Compound	System	Method	Remark	Result
MgO	magnesium vacancy (V_Mg), charge 0, spin 1, about D4h symmetry, nucleus: Mg with 6 O at 2.04 to 2.14 Å, 2.14 Å from the atom with the most spin, mean of 8 alike	r2SCAN on HSE06 geometries	HSE06, which gave the structure, may spread the hole too far; the isotropic part lacks core polarization	²⁵Mg isotropic hyperfine coupling constant 1.15 MHz; anisotropic ²⁵Mg hyperfine coupling constant b (A∥ = a + 2b) -0.05 MHz
BCl2⁺ + CF3⁻ channel in the electron-impact ion-pair dissociation of gas-phase B(CF3)Cl2	-	B2GP-PLYP-D3(BJ)//ωB97X-D3(BJ)	not checked against measurements	thermodynamic energy threshold E_thr at 0 K 9.85 eV
Ru(0001) (clean surface)	reaction Ta(NtBu)(NMe2)3 → C10H26N4Ta* + H* (by C-H scission; Ta(NtBu)(NMe2)3 = (tert-butylimido)tris(dimethylamido)tantalum) at a full inhibitor layer of (dimethylamino)trimethylsilane (bound by SiMe3(NMe2) → SiC5H14N* + ½ H2; 1.9 per nm²), in-plane cell area 1.57 nm², pressure of the gas 10 Pa	transition-state theory on optB88-vdW//r2SCAN+rVV10	not checked against measurements; an unconfirmed saddle; the inhibitors move aside, over an unknown barrier; with estimated vibrations	activation energy for reaction out of the adsorbed state from the Arrhenius equation at 250 °C 0.92 eV; decadic logarithm of the rate coefficient in s⁻¹ for reaction out of the adsorbed state at 250 °C 0.0; common logarithm of the rate coefficient for the reverse process (per second) at 250 °C 7.5; log10 of the reaction probability per surface collision at 250 °C -14.6
amorphous indium gallium zinc oxide with an atomic ratio of In:Ga:Zn = 3:1:1	In atom (bonded to 6 O; 3.99 Å from the defect) at an O vacancy holding one H (charge +1; as H on metal; the missing O was bonded to 3 In; nearest metals In at 2.1 Å, In at 2.1 Å, In at 2.1 Å, Ga at 3.5 Å and In at 3.8 Å)	HSE06 on r2SCAN geometries	such values missed their lab check, which had only other elements; a learned potential made the glass	¹¹⁵In quadrupolar coupling constant C_Q -221 MHz
amorphous indium gallium zinc oxide with an atomic ratio of In:Ga:Zn = 4:1:1	In atom (bonded to 5 O; 3.84 Å from the defect) at an O vacancy (charge +2; the missing O was bonded to 1 In, 1 Ga and 2 Zn; nearest metals In at 2.3 Å, Zn at 2.4 Å, Zn at 2.5 Å, Ga at 3.1 Å and Zn at 3.2 Å)	r2SCAN	not checked against measurements; a learned potential made the glass; includes a lasting rearrangement of the glass; without the cell's charged background, about 0.2 eV higher per unit of positive charge; with the core hole its sign may differ	initial-state contribution to the In 1s binding energy shift from the average over In atoms in the defect-free film 0.12 eV; change in the atom's initial-state In 1s binding energy on introducing the defect 0.03 eV
gaseous Ni(OAc)2	name: bis(acetato)nickel	PBE0-D3(BJ)//ωB97X-D3(BJ)	the singlet is spin-contaminated, so the true gap may differ much; a ground state's spin is unsure	ΔE_elec(singlet − triplet) 0.04 eV
the gas-phase reaction SiCl3(OMe) → SiHCl3 + HCHO	-	transition-state theory on ωB97M(2)//PBE0-D3(BJ)	not checked against measurements	log10 k∞ (s⁻¹) at 200 °C -25.5; log10 k∞ (s⁻¹) at 300 °C -18.8; log10 k∞ (s⁻¹) at 400 °C -14.1
O2 adsorbed on Si0.5Ge0.5(100)-(2×1), with one Cl on each dimer atom	coverage 0.82 per nm², reacted: split into 2 × O (on Si), 1 O-O bond opened	HSE06-D3//r2SCAN+rVV10	not checked against measurements; one random arrangement of the alloy; other products may be lower	energy of reactive adsorption from the gas phase, negative for exothermic adsorption -7.19 eV
ligand dissociation step Al(N(CH3)2)(C2H5)_ads → Al(N(CH3)2)_ads + C2H5_ads on the Al-terminated Al3Ti(110) slab	-	RPBE//rev-vdW-DF2	this method puts whole depositions too far uphill	ΔE_rxn (species adsorbed separately) 0.83 eV
NH adlayer on the Al-terminated NiAl(100) surface	simulation cell of 1.0 nm² in the surface plane	r2SCAN+rVV10//rev-vdW-DF2	not checked against measurements; the surface itself rearranges; lies above a mixture of thinner and denser layers in rev-vdW-DF2	E_f per adsorbate at 4.0 nm⁻² (average, referenced to NH3(g) and H2(g)) -1.25 eV
polar dissociation of an isolated WH2F molecule by electron impact to isomerized WH2⁺ and F⁻	-	CCSD(T)//ωB97X-D3(BJ)	not checked against measurements	thermodynamic energy threshold E_thr at 0 K 10.64 eV
*SiHBr → *SiH + *Br on t-MoSi2(112) (tetragonal phase, Si-terminated)	-	RPBE//rev-vdW-DF2	not checked against measurements; the surface itself rearranges	ΔE_rxn (species adsorbed separately) -0.38 eV
Si(100)-(2×1) slab fully F-capped at the dimers, one F per dimer atom	etch step (*Si)2(*SiF)GeF + HF(g) → (*Si)2GeF2 + *SiHF (HF breaking the Ge-Si dimer bond; Ge in place of the reacting Si atom), lateral cell area of 1.18 nm²	ωB97M-V//r2SCAN+rVV10	r2SCAN+rVV10 missed its lab check on barriers	activation energy from the adsorbed state 1.79 eV; saddle-point energy relative to the separated reactants 1.34 eV; Eb,rev 2.16 eV
B4 Al0.75Sc0.25N with 8.33% P occupancy of the anion site	zero stress, one Al36Sc12P4N44 special quasirandom structure (SQS)	r2SCAN+rVV10	this method missed its lab check	ordinary component of the high-frequency dielectric tensor, E ⊥ c 5.30; ε∞,∥ 5.71
vacancy-compensated Sm-doped Hf0.5Zr0.5O2 in the antipolar Pbca structure, 6.25% Sm on cation sites, 1.56% V_O on O sites	zero stress, one Hf15Zr15Sm2O63 special quasirandom structure (SQS)	HSE06 on r2SCAN+rVV10 geometries	not checked against measurements	energy above the polar orthorhombic phase (Pca2_1) -5.4 meV per formula unit
the reaction CH3C(O)2CHC(CH3)O* → CH3C(CH)O* + CH3C(O)O* on Rh(111)	-	optB88-vdW//rev-vdW-DF2	the same calculation in rev-vdW-DF2 missed its lab check	activation barrier relative to the adsorbed reactant 0.16 eV